PtSe2Br6 in P-1 was studied in rVV10 (remark: doubtful), where its electron effective mass equals 0.44 m₀.
KNa2LaI6 in #146 was studied in AM05 (remark: doubtful: it includes the strain energy of another functional's geometry), where its enthalpy of formation equals -1.47 eV/atom.
MgSbO2F in #11 was studied in rVV10, where its electron effective mass equals 1.05 m₀.
Cd2HgZnS4 in #160 was studied in PET-OMat-S (machine-learned potential), where its shear modulus (VRH average) equals 19.07 GPa, its Young's modulus (Voigt–Reuss–Hill average) equals 51.22 GPa, its single-crystal elastic constant C11 equals 82.49 GPa, its single-crystal elastic constant C12 equals 39.90 GPa, its single-crystal elastic constant C13 equals 36.78 GPa and its single-crystal elastic constant C33 equals 97.45 GPa.